Computed values

crystal & space group & system & method & result \\
\hline
Al$_7$InN$_8$ & Cm & beryllium atom occupying an indium lattice site, ordered alloy & r2SCAN & nearest-neighbour Be–N distance, charge state 0 1.71 Å; displacement of Be from the lattice site in charge state 0 0.41 Å; nearest-neighbour Be–N distance, charge state -1 1.81 Å; displacement of Be from the lattice site in charge state -1 0.03 Å \\
Al$_7$ScN$_8$ & Cm & beryllium atom occupying a scandium lattice site, ordered alloy & HSE06 & nearest-neighbour Be–N distance, charge state 0 1.70 Å; displacement of Be from the lattice site in charge state 0 0.36 Å \\